Within DFT-PBE, V₂Nb₃Ta₃N₈ in P3m1, No. 156 (-1% uniaxial strain along [11-20]) is found to have an average DOS within approximately ±0.4 eV of the Fermi level of 0.127 states/eV per atom.
V₃WO₈ in Pmmm, No. 47 (+2.25% shear strain between [010] and [001]) was studied in DFT-PBE, where its mean NN distance equals 1.945 angstrom, its minimum distance from W to its nearest neighbors equals 1.926 angstrom and its longest center-to-vertex distance in the W coordination polyhedron equals 1.995 angstrom.
Within HSE06+D3(BJ)-ATM, GaSc₄N₅ in I4/mmm, No. 139 is found to have a calculated band gap of 1.19 eV.
CoCu in P3m1 was studied in DFT-PBE, where its V/N equals 11.5 Å3/atom.
Y₂Tl₂S₃O in Pm, No. 6 (+1% biaxial strain in the (001) plane) was studied in DFT-PBEsol, where its electron effective mass equals 0.65 m₀.
NbTa₂ZrN₄ in Cmmm, No. 65 (at 1.5 GPa) was studied in DFT-r2SCAN, where its V/N equals 10.9 Å3/atom.
Hg2Cd4Se3Te3 in P3m1 was studied in r²SCAN+D3(BJ) (remark: without LO-TO splitting), where its maximum zone-center phonon frequency (no LO-TO splitting) equals 194 1/cm.
MgSiPAs in R3m was studied in rev-vdW-DF2, where its ΔE_f equals -0.13 eV per atom.
TiReS2Se2 in Pm was studied in DFT (LDA) (remark: doubtful: it includes the strain energy of another functional's geometry), where its ΔE_f equals -0.77 eV per atom.
MoReS₂Te₂ in P3m1, No. 156 (+2% biaxial strain in the (0001) plane) was studied in PBE+D3(BJ), where its perpendicular strain ε_⊥ along the (0001) normal equals -1.345 %.
ZnMgO₂ in Ima2, No. 46 (+0.75% uniaxial strain along [010]) was studied in MACE-MPA-0 (machine-learned potential), where its strain energy equals 0.260 meV per atom and its uniaxial stress (+ tensile, − compressive) equals 0.904 GPa.
Within PBE+U, LiMnNi4O8 in I-4m2 is found to have a V/N of 10.2 Å3/atom.